| crystal | symmetry | case | method | remark | result | expt. |
|---|---|---|---|---|---|---|
| Ti2WIn | P4/mmm | - | AM05 | - | DOS within ~0.2 eV of E$_{F}$ 0.653 states/eV per atom; mean magnitude of the group velocity on the Fermi surface 3.420 10⁵ m/s | - |
| Hf1 Ni1 P1 | P$\bar{6}$m2 | under biaxial strain of +1.2% in the (0001) plane | HSE06 | - | DOS within ~0.2 eV of E$_{F}$ 0.434 states/eV per atom; mean magnitude of the group velocity on the Fermi surface 5.233 10⁵ m/s; elastic strain energy 5.795 meV atom⁻¹; mean in-plane normal stress in the tension-positive convention 5.185 GPa | - |
| Fe3 V1 | Pm$\bar{3}$m | +0.5% uniaxial deformation along [111] | LDA | doubtful | DOS within ~0.2 eV of E$_{F}$ 1.255 states/eV per atom; mean magnitude of the group velocity on the Fermi surface 2.918 10⁵ m/s; spin polarization ratio near the Fermi energy -24.75 %; maximum site-projected spin moment 1.397 μB | - |
| Nb$_{2}$CSb MAX phase | P6$_{3}$/mmc | - | r²SCAN | - | DOS within ~0.2 eV of E$_{F}$ 0.511 states/eV per atom | - |
| N1 V2 Zr1 | Cmmm | - | r²SCAN | - | DOS within ~0.2 eV of E$_{F}$ 0.964 states/eV per atom; mean magnitude of the group velocity on the Fermi surface 2.081 10⁵ m/s | - |
| Mg1 Pd1 Sc1 Sn1 | F$\bar{4}$3m | - | AM05 | - | DOS within ~0.2 eV of E$_{F}$ 0.406 states/eV per atom | - |
| Al2 Ga1 Mo1 Sc2 | C2/m | shear strain of +1.8% between the [010] and [100] directions | AM05 | - | DOS within ~0.2 eV of E$_{F}$ 0.777 states/eV per atom | - |
| Ag5 Pd1 | P$\bar{6}$2m | in the Ag$_{5}$In lattice | r2SCAN+rVV10 | - | DOS within ~0.2 eV of E$_{F}$ 0.269 states/eV per atom | - |
| As1 Co1 S1 | Pmn2$_{1}$ | shear strain of +3.6% between the [010] and [001] directions | TPSS | - | DOS within ~0.2 eV of E$_{F}$ 0.071 states/eV per atom | - |
| Al2 Ga1 W1 | I4/mmm | - | LDA | - | DOS within ~0.2 eV of E$_{F}$ 0.642 states/eV per atom; mean magnitude of the group velocity on the Fermi surface 3.802 10⁵ m/s | - |
| Lu3GeS2 | P-3m1 | on the lattice of Sc3GeS2 | r2SCAN+D3(BJ)-ATM+SOC | - | DOS within ~0.2 eV of E$_{F}$ 0.291 states/eV per atom | - |
| Hf2 Ta1 W3 | P4/mmm | in the TaNb$_{2}$W$_{3}$ lattice | OFR2 | - | DOS within ~0.2 eV of E$_{F}$ 1.211 states/eV per atom | - |
| TiSn2Se6 | R-3 | - | rVV10 | - | DOS within ~0.2 eV of E$_{F}$ 0.521 states/eV per atom; modulus of rigidity (Hill average) 11.84 GPa; Hill-averaged Young's modulus 32.21 GPa; stiffness matrix element C11 84.82 GPa; stiffness matrix element C12 31.14 GPa; stiffness matrix element C13 26.23 GPa | - |
| Sc4Ir3 | R-3m | - | LDA | - | DOS within ~0.2 eV of E$_{F}$ 0.579 states/eV per atom | - |
| WMoPt2 | Pmmm | - | optB88-vdW | - | DOS within ~0.2 eV of E$_{F}$ 0.837 states/eV per atom; mean magnitude of the group velocity on the Fermi surface 3.594 10⁵ m/s | - |
| Al2 As2 In1 N1 | Immm | - | LDA | - | DOS within ~0.2 eV of E$_{F}$ 0.265 states/eV per atom | - |
| Al1 Ge1 Pt1 | F$\bar{4}$3m | in the PtAlSn lattice | TPSS | - | DOS within ~0.2 eV of E$_{F}$ 0.366 states/eV per atom; mean magnitude of the group velocity on the Fermi surface 8.514 10⁵ m/s | - |
| C1 N1 Nb1 Ta1 | P6$_{3}$mc | - | HSE06 | - | DOS within ~0.2 eV of E$_{F}$ 0.220 states/eV per atom | - |
| Nb3 Ru1 | Fm$\bar{3}$m | - | PBEsol | - | DOS within ~0.2 eV of E$_{F}$ 0.528 states/eV per atom; mean magnitude of the group velocity on the Fermi surface 5.482 10⁵ m/s; free-carrier plasma energy averaged over all directions 5.923 eV; bulk resistivity × MFP, directional mean 9.626 10⁻¹⁶ Ω m²; energy relative to the P4/mmm phase 3.81 meV atom⁻¹ | - |
| Al1 Cu1 | Amm2 | - | HSE06 | - | DOS within ~0.2 eV of E$_{F}$ 0.195 states/eV per atom | - |
| PtAgCu2 | Cmmm | - | optB88-vdW | - | DOS within ~0.2 eV of E$_{F}$ 0.318 states/eV per atom; mean magnitude of the group velocity on the Fermi surface 7.230 10⁵ m/s | - |
| Cu5InTe | P4/mmm | - | OFR2 | - | DOS within ~0.2 eV of E$_{F}$ 0.278 states/eV per atom | - |
| In1 Nb1 Ni2 | Fm$\bar{3}$m | - | PBEsol | - | DOS within ~0.2 eV of E$_{F}$ 0.645 states/eV per atom; mean magnitude of the group velocity on the Fermi surface 3.194 10⁵ m/s; modulus of rigidity (Hill average) 54.52 GPa; Hill-averaged Young's modulus 149.1 GPa; stiffness matrix element C11 222.3 GPa; stiffness matrix element C12 168.8 GPa | - |
| MoPt2S6 | C2/m | - | r²SCAN | - | DOS within ~0.2 eV of E$_{F}$ 0.156 states/eV per atom; spin polarization ratio near the Fermi energy 91.98 %; maximum site-projected spin moment 1.497 μB | - |
| Co1 Cr1 Ta2 | Fm$\bar{3}$m | - | HSE06 | - | DOS within ~0.2 eV of E$_{F}$ 0.427 states/eV per atom; spin polarization ratio near the Fermi energy 53.08 %; modulus of rigidity (Hill average) 99.42 GPa; Hill-averaged Young's modulus 259.1 GPa; stiffness matrix element C11 366.9 GPa; stiffness matrix element C12 145.5 GPa | - |
| MnCo2Ge | Fm-3m | -0.8% uniaxial strain along [111] | r²SCAN | - | DOS within ~0.2 eV of E$_{F}$ 0.319 states/eV per atom; mean magnitude of the group velocity on the Fermi surface 5.381 10⁵ m/s; spin polarization ratio near the Fermi energy 79.46 %; maximum site-projected spin moment 3.236 μB; elastic strain energy 0.827 meV atom⁻¹; axial stress under uniaxial loading (tensile positive) -2.941 GPa | unstrained MnCo2Ge (Fm-3m): ordered moment 3.61 μB (for Mn, spin moment, neutron scattering) |
| WMoRhCu | Pmmm | on the lattice of WMoRhPt | WC | - | DOS within ~0.2 eV of E$_{F}$ 1.014 states/eV per atom; mean magnitude of the group velocity on the Fermi surface 3.402 10⁵ m/s | - |
| Hf3ZrCN2 | I4mm | - | SG4 | - | DOS within ~0.2 eV of E$_{F}$ 0.480 states/eV per atom | - |
| Ir1 Pt1 | R$\bar{3}$m | - | LDA | - | DOS within ~0.2 eV of E$_{F}$ 1.284 states/eV per atom; mean magnitude of the group velocity on the Fermi surface 5.043 10⁵ m/s | - |
| Ge2 Ru1 | C2/m | - | LDA | - | DOS within ~0.2 eV of E$_{F}$ 0.246 states/eV per atom | - |
| Mn | R-3m | - | r2SCAN-L | - | DOS within ~0.2 eV of E$_{F}$ 1.425 states/eV per atom; mean magnitude of the group velocity on the Fermi surface 2.778 10⁵ m/s | - |
| W2V2CN3 | Pm | - | LDA | - | DOS within ~0.2 eV of E$_{F}$ 0.444 states/eV per atom | - |